DFT results

At the optB88-vdW//rev-vdW-DF2 level, CC(O)CHC(O)O(ads) → OC(O)CHCO(ads) + C(ads) on Rh(100) (remark: not checked against measurements) shows a reaction energy at infinite separation of the adsorbed species of -0.91 eV.

At the r2SCAN+rVV10//rev-vdW-DF2 level, *CF$_3$CHO → *CF$_3$CO + *H over Ir(100) (remark: not checked against measurements) shows a reaction energy at infinite separation of the adsorbed species of -0.93 eV.

At the RPBE//rev-vdW-DF2 level, HI* + F* → HF* + I* on Ru(0001) (11.8 F/nm² precoverage) (surface cell area 1.02 nm²) (remark: not checked against measurements; an adsorbed state may be short-lived) shows a reaction energy at infinite separation of the adsorbed species of -1.98 eV.

At the RPBE//rev-vdW-DF2 level, the CHNH* fragmentation step giving CH* + NH* on a RuAl(110) slab with an Al/Ru mixed termination (remark: not checked against measurements) shows a reaction energy at infinite separation of the adsorbed species of -0.45 eV.

According to optB88-vdW//rev-vdW-DF2, the reaction HfH(NH2)CpCl2* → Hf(NH2)CpCl2* + H* on Hf/N-terminated HfN(100) (remark: this method puts whole depositions too far uphill) has a reaction energy at infinite separation of the adsorbed species of 0.26 eV.